Calculations on tetragonal La₅PdCu₂ in I4/mcm, No. 140 with DFT-r2SCAN yield a worst-axis resistivity scaling figure of merit ρ_0 × λ of 41.3 ×10⁻¹⁶ Ω m². With DFT-r2SCAN, we obtain for monoclinic La₂IrZn in P2₁/m, No. 11 a principal EFG component V_zz at the Ir site of 21.2 ×10²¹ V/m², a (V_xx − V_yy)/V_zz at the Ir site of 0.04, an absolute value of eQV_zz/h at the iridium nucleus of 417 MHz and a frequency of the uppermost Ir NQR line of 209 MHz. With DFT-r2SCAN, we obtain for monoclinic Ba₆Sn₂P in P2₁/c, No. 14 an electron mass 6° off the ab-plane normal of 0.87 m_e, a conduction-band effective mass along b of 1.2 m_e and an effective mass of electrons at an angle of 6° to the crystallographic a axis of 4.7 m_e. With r2SCAN+SOC, we obtain for tetragonal Zr₂CoNi₉ in P4/mmm, No. 123 a local orbital moment on Zr for spin quantisation along the c axis of -0.002 μB and a m_L(Zr) with spins along the a direction of -0.002 μB. Calculations on AcCoPuO6 in C2 with r2SCAN+U yield an energy above hull (E_hull) of 61 meV per atom, a density ρ of 7.69 g/cm³ and a formation energy E_f calculated with spin–orbit coupling (SOC) of -2.702 eV atom⁻¹. With r2SCAN+rVV10 with HSE06 band edges, we obtain for Fd-3m Bi₂Sn₂O₇(110) covered by Pm-3m PrCd(110) (remark: this method failed a lab check: a barrier's change between two metals on one substrate; 4f levels left out) an n-type Schottky barrier height of 0.39 eV. Calculations on n-type carriers in orthorhombic lanthanum tritelluride (LaTe₃) in Cmcm, No. 63 with r2SCAN+SOC (remark: The undoped crystal's own electrons and holes change the coefficient by 10 μV/K or more up to 10²¹ per cm³ at 300 K, up to 10²¹ at 600 K and up to 10²¹ at 900 K, and the second set's often at heavier doping and lower temperature too. Those values hang on the overlap, and on giving electrons and holes the same relaxation time. r2SCAN can close a real gap. HSE06 gives these bands no gap) yield a maximum PF/τ at 600 K of 0.90 ×10¹⁰ W/(m K² s) and a maximum PF/τ at 900 K of 2.0 ×10¹⁰ W/(m K² s). Calculations on monoclinic Bi₄FeS₇ in C2/m, No. 12 with DFT-r2SCAN yield an antiferromagnetic transition temperature of 82 K. Calculations on Zr on Er's site in ErPO4 in I41/amd with r2SCAN with HSE06 band edges yield a non-4f unpaired-electron count for net charge -1 of 2. With r2SCAN+SOC, we obtain for 3R-tantalum carbosulfide (remark: The undoped crystal's own electrons and holes change the coefficient by 10 μV/K or more up to 10²¹ per cm³ at 300 K, up to 10²¹ at 600 K and up to 10²¹ at 900 K, and the second set's often at heavier doping and lower temperature too. Those values, of which some even have their sign reversed, hang on the overlap, and on giving electrons and holes the same relaxation time. r2SCAN can close a real gap) a Seebeck coefficient S (undoped, DOS scattering, 300 K) of 6 uV/K, a Seebeck coefficient S (undoped, DOS scattering, 600 K) of 3 uV/K and a Seebeck coefficient S (undoped, DOS scattering, 900 K) of 1 uV/K. Calculations on cubic TaCoIrCu in F-43m, No. 216 with r2SCAN+SOC yield a local orbital moment on Ir for spin quantisation along the c axis of 0.041 μB and a m_L(Ir) with spins along the a direction of 0.036 μB. With DD-RSH-CAM, we obtain for a copper interstitial defect (Cuᵢ) in cubic lithium oxide (Li₂O) in Fm-3m, No. 225 (remark: further charges may be stable) a transition level ε(+/0) measured from the VBM of 7.88 eV, a donor ionization energy (+/0) of 1.24 eV and a transition level ε(0/−) measured down from the CBM of 0.79 eV.